DFT results

Compound, Space group, Case, expt., Functional, Remark, Result
CSi3, P3m1, "B substituting for Si (next to 1 C), 1 in 27", -, r2SCAN meta-GGA, -, density of states within about 0.4 eV of the Fermi level 0.134 states/eV per atom
ordered SbSn₀.₂₅Ge₁.₇₅, "P2, No. 3", -, -, PET-OMAD-S (machine-learned potential), -, volume 22.3 Å³/atom
BaAlBTiO₆, "R3, No. 146", -, -, DFT (PBE), -, mean electronic relative permittivity 3.426; long-wavelength refractive index (mean over directions) 1.851; birefringence (extraordinary less ordinary index) -0.193
Ti₂NbCN₂, "Immm, No. 71", "(001) surface, 13.7 Å thick layer", -, DFT (PBE), -, surface energy 2.39 J/m2
MgNiF4, Cmmm, "(100) surface, 6.6 Å film", -, MACE-MPA-0 (machine-learned potential), -, surface energy 0.72 J/m2
TaSi2, P3212, "As substituting for Si, 1 in 18", -, PET-MAD-S 1.6 (machine-learned potential), -, substitution energy 0.38 eV
α-NaVO3, C2/c, "(001) surface, 8.3 Å film", -, DFT (PBEsol), -, mean distance to the nearest neighbour 1.820 Å; distance between the film's outermost nuclei 7.516 Å; shortest distance between two atoms 1.624 Å
potassium tantalum niobium oxide K₂TaNbO₆, "P4/mmm, No. 123", "substitutional Cl on the O site (next to 2 Ta), Cl doping level: 8.33%", undoped KTa0.5Nb0.5O3 (alloy): band gap 3.6 eV, LAK, doubtful, calculated widest gap near the Fermi level 2.059 eV
YSc2N3, P-3m1, -, -, AM05, -, density of states within about 0.2 eV of the Fermi level 0.033 states/eV per atom
delafossite silver aluminium oxide, "R3̄m, No. 166", "neutral O vacancy defect, 28-atom supercell", -, r2SCAN meta-GGA, -, mean outward shift of the defect site's first shell of neighbours -0.062 Å; largest shift of a host atom 0.516 Å
hafnium titanium tin sulfide Hf₄TiSnS₁₂, "P1̄, No. 2", "freestanding sheet, 2 ML", -, rev-vdW-DF2, -, calculated smallest direct gap 0.449 eV
magnesium gallium tin nitride MgGa₂SnN₄, "Pm, No. 6", -, -, PBE+D3, doubtful: the cell isn't fully relaxed, hole mass (harmonic mean over directions) 0.475 m_e